disilicon dinitride oxide (Cmc2$_1$), nitrogen antisite on the oxygen site (N$_{O}$), q = 0, S = 1/2, approximate Cs symmetry; HSE06; N↑ − N↓ summed over all N atoms: 0.98 electrons; N↑ − N↓ summed over all O atoms: 0.01 electrons; N↑ − N↓ summed over all Si atoms: 0.01 electrons
[Ba(OH)$_2$(H$_2$O)$_5$] species in an aqueous medium, capped trigonal prismatic, singlet; ωB97M-V/SMD//B3LYP-D4 with 12 explicit outer waters; intrinsic atomic orbital charge summed over the explicit outer waters: -0.13 e
gaseous SnMe2(iPr), name: isopropyldimethyltin; ωB97M-V//ωB97X-D3(BJ); cation relaxation energy (E$_{relaxed}$ − E$_{neutral}$ geometry): -0.86 eV; energy change of the anion on relaxation from the neutral geometry: -0.58 eV
α-cristobalite SiO2(101) with 4.9 single silanols per nm², reaction O-HfCl(OH)2* + H2O → O-Hf(OH)3* + HCl (co-reactant's ligand exchange; following O-H* + HfCl4 → O-HfCl3* + HCl and then O-HfCl3* + H2O → O-HfCl2(OH)* + HCl and then O-HfCl2(OH)* + H2O → O-HfCl(OH)2* + HCl; the grafted Hf is bonded to one O and one OH of the surface), 1.63 nm² cell; RPBE//r²SCAN+rVV10 (remark: r2SCAN+rVV10 missed its lab check on barriers; the saddle may be that of another motion); E$_a$ (relative to the adsorbed state): 0.61 eV; transition-state energy relative to the separated reactants: 0.28 eV; energy barrier of the reverse surface reaction, from adsorbed products: 0.08 eV; energetic span δE, max(E$_j$ − E$_i$) with state j after state i, desorption included: 0.71 eV
W-doped m-HfO$_2$ (space group P21/c), 6.25% W and 3.12% charge-compensating vacancies on the cation sites, cell and ions relaxed to zero stress, single Hf$_{29}$W$_2$O$_{64}$ SQS cell; PBEsol (remark: not checked against measurements); energy referenced to the polar Pca21 structure: -61.7 meV per formula unit
amorphous La2O3; HSE06 on r²SCAN+rVV10 cells (remark: a learned potential made the glass); calculated E$_g$ (tail states included): 4.79 eV
SiCl$_2$ adsorbed on a bare TiN(100) slab, non-dissociative adsorption, θ = 0.86 nm⁻²; vdW-DF2 (remark: the same calculation in r2SCAN+rVV10 missed its lab check); adsorption energy, defined as E(adsorbate/surface) − E(surface) − E(free adsorbate): -1.72 eV
β-Si3N4(0001) with 6.0 NH2 and 6.0 NH per nm², N atom (in C3H12HfN3; bonded to 2 H and Hf; one of 2 alike) of the adsorbed product of the step N-Hf(NH2)(NEtMe)2* + NH3 → N-Hf(NH2)2(NEtMe)* + HNEtMe (earlier: Hf(NEtMe)4 binds at N-H and loses NEtMe as HNEtMe, then NH3 replaces the grafted group's NEtMe with NH2, releasing HNEtMe), coverage 0.67 per nm²; r²SCAN ΔSCF on r²SCAN+rVV10 geometries (remark: its lab check passed, but had no case like this; the product may have lower forms); N 1s binding energy (referenced to the vacuum level of the adsorbate-free surface, calibrated to one measured line): 401.33 eV; nitrogen 1s core-electron binding energy shift (ΔCEBE) from the same level in the substrate: 0.91 eV; N 1s initial-state shift vs. the substrate line: 0.04 eV; relaxation contribution to the N 1s chemical shift with respect to the substrate peak: 0.87 eV
gallium(III) nitride, substitutional oxygen impurity at the nitrogen site neighboring a substitutional lithium impurity at the gallium site (O$_{N}$–Li$_{Ga}$), ground-state configuration in each charge state; HSE06 (remark: not checked against measurements); algebraically smallest eigenvalue of P$_{ij}$, the elastic dipole tensor, in the 0 charge state (positive if the crystal expands): -0.6 eV; intermediate eigenvalue of the elastic dipole tensor in charge state 0 (positive for lattice expansion): 3.3 eV; P$_1$ in the 0 charge state (elastic dipole principal values ordered P$_1$ ≥ P$_2$ ≥ P$_3$, positive for dilatation of the crystal): 3.8 eV
scission of surface-bound Si(CH$_3$)$_2$(OH) into surface-bound Si(CH$_3$)$_2$ and OH on W(110); r²SCAN+rVV10//rev-vdW-DF2 (remark: the same calculation in rev-vdW-DF2 missed its lab check); forward barrier E$_a$,fwd, referenced to the adsorbed reactant: 0.70 eV
isolated neutral Na–P atom pair, lowest electronic state found, classical scattering, repulsive part of the potential, vs. center-of-mass energy; scalar-relativistic r²SCAN (remark: not checked against measurements); σ$_{MT}$(E = 100 eV): 2.40 Å²; σ$_{MT}$(E = 300 eV): 1.34 Å²; σ$_{MT}$(E = 1000 eV): 0.592 Å²; σ$_{MT}$(E = 3000 eV): 0.234 Å²
otherwise H-terminated Si(001)-2×1 with −3.0% in-plane strain, reaction Cl* + H* → HCl(g) (recombinative desorption) with one atom from each of two neighbouring top atoms that aren't dimerised (SiH-Cl and SiH-H), slab model with a 2.22 nm² lateral cell; transition-state theory on HSE06-D3(BJ)//r²SCAN+rVV10 (remark: r2SCAN+rVV10 missed its lab check on barriers; a lower path may exist); log10 of the rate coefficient for crossing the barrier, in s⁻¹, at 400 °C: -2.4; log10 of the rate coefficient for crossing the barrier, in s⁻¹, at 600 °C: 1.1; log10 of the rate coefficient for crossing the barrier, in s⁻¹, at 800 °C: 3.3; log10 of the rate coefficient for crossing the barrier, in s⁻¹, at 1000 °C: 4.9
gas-phase silylation Ru(acac)2(CO)2 + Si2H6 → Ru(SiH3)(acac)(CO)2 + SiH3OC(CH3)(CHC(CH3)(O)), acac: acetylacetonate; ωB97M-V//ωB97X-D3(BJ); Eckart tunneling correction factor for the highest transition state at 100 °C: 1; Eckart tunneling correction factor for the highest transition state at 200 °C: 1; Eckart tunneling correction factor for the highest transition state at 300 °C: 1; Eckart tunneling correction factor for the highest transition state at 400 °C: 1
NiAl (Pm-3m), cleavage on the (111) plane, cut between atomic planes 0.83 Å apart, with Ni outermost on one side and Al on the other; r²SCAN; rigid decohesion energy at an opening of 1.4 Å: 3.256 J m-2; rigid decohesion energy at an opening of 1.9 Å: 3.973 J m-2; rigid decohesion energy at an opening of 2.6 Å: 4.485 J m-2; rigid decohesion energy at an opening of 3.6 Å: 4.748 J m-2; energy per unit area to pull the two halves far apart without relaxation: 4.839 J m-2
amorphous HfO2 with 6.7 F per nm², C atom (bonded to H, N and C; one of 2 alike) of intact adsorbed pyridine, coverage 0.84 per nm²; r²SCAN ΔSCF on r²SCAN+rVV10 geometries (remark: its lab check passed, but had no case like this; one small patch, and a learned potential made the glass; the surface is metastable, as it has a lower form); C 1s binding energy (referenced to the vacuum level of the adsorbate-free surface, calibrated to one measured line): 291.61 eV
bond scission of adsorbed CH$_3$CH$_2$CHC that gives CH$_3$CHCHC* and H* on ruthenium (10-11); r²SCAN+rVV10//rev-vdW-DF2 (remark: not checked against measurements); reaction energy relative to isolated adsorbed species, without coadsorbate interactions: -0.62 eV